Computed values

At the r²SCAN+rVV10 level, UTeBr3 [No. 13] shows an energy above the ground-state hull of 118 meV per atom, an E_coh of 3.89 eV atom⁻¹, a ρ of 5.69 g/cm³ and a DFT+SOC formation energy of -1.298 eV atom⁻¹. At the r2SCAN level, CsGaF4 [P4/mmm] shows an energy above the ground-state hull of 0.0 meV per atom, an E_coh of 4.20 eV atom⁻¹ and a ρ of 4.76 g/cm³.